Calculated properties

According to PBEsol on HSE06 geometries, C replacing O in alpha-quartz SiO2 (net charge 0, spin quantum number 1, approx. C1 local symmetry) (remark: such values missed their lab check; not corrected for spin contamination) has a ZFS parameter D (spin-spin only) of 21236 MHz and a magnitude of the zero-field splitting parameter E (spin-spin contribution only) of 167 MHz. At the DD-PBE0 on HSE06 geometries level, the vacancy–N complex (V_Si–N_C) in 3C-SiC (3C phase, net charge 0, total spin 3/2, approximate point group C3v) (remark: such values missed their lab check; a state with opposed spins is lower; not HSE06's ground state; not corrected for spin contamination) shows a ZFS parameter D (spin-spin only) of 1269 MHz and a magnitude of the zero-field splitting parameter E (spin-spin contribution only) of 0.00 MHz. At the PBEsol on HSE06 geometries level, a Cl substitutional in diamond (C) (charge -1, spin 1, about C2v symmetry) (remark: such values missed their lab check; not corrected for spin contamination) shows a ZFS parameter D (spin-spin only) of 3581 MHz and a magnitude of the zero-field splitting parameter E (spin-spin contribution only) of 489 MHz.